Formula  Case  Functional  Remark  Result
gas-phase dissociation BMe3(thf) → BMe2(thf) + CH3  thf: tetrahydrofuran  ωB97M-V//ωB97X-D3(BJ)  not checked against measurements  bond dissociation energy at 0 K 4.33 eV
reaction IrO(MeCp)* → IrO* + (MeCp)* on Ir(111)  -  harmonic transition-state theory on r2SCAN+rVV10//rev-vdW-DF2  the same calculation in rev-vdW-DF2 missed its lab check on barriers; an adsorbate's ring lies on the surface, and has nearly left its metal; the path may rise further; only an estimate, as no saddle converged  lg(k_fwd/s⁻¹) at 200 °C 2.6; lg(k_fwd/s⁻¹) at 300 °C 4.7; lg(k_fwd/s⁻¹) at 400 °C 6.1
Y_B defect in a freestanding h-BN monolayer  -  HSE06  depends on the cell's size; a lower bound, as the guest's own compounds aren't counted; not checked against measurements  B-rich formation energy for charge state q = 0, with yttrium supplied from its hcp metal 2.93 eV; N-rich formation energy for charge state q = 0, with yttrium supplied from its hcp metal 0.26 eV
isolated Bi adatom at the B-type step (triangular microfacet) on Ti(0001)  -  PBEsol  the same calculation in r2SCAN+rVV10 missed its lab check on barriers  edge-diffusion activation barrier at the lower step edge (hop mechanism) 0.088 eV